## Lu1 Mg1 Pd2 (P63/mmc, #194)
DFT (r2SCAN) results
magnetization M: 0.00 μB/atom

## Ni3CdGaS2 (R-3m)
DFT (r2SCAN) results
magnetization M: 0.00 μB/atom

## C1 Tc3 Th1 (Pm-3m, #221)
DFT-PBEsol results
magnetization M: 0.00 μB/atom

## Cd1 Sb2 Te4 (R-3m, #166)
r2SCAN+rVV10 results
magnetization M: 0.00 μB/atom

## Cl1 K1 Tl1 (Cmcm, #63)
r2SCAN+rVV10 results
magnetization M: 0.00 μB/atom